Calculations on the reaction H2O2* → 2 OH* on Rh(111) precovered with 9.9 CO per nm² (1.01 nm² cell) with r2SCAN+rVV10//rev-vdW-DF2 (remark: not checked against measurements; the slab's lower magnetic state isn't used) yield a reaction energy with each species adsorbed separately of -2.61 eV.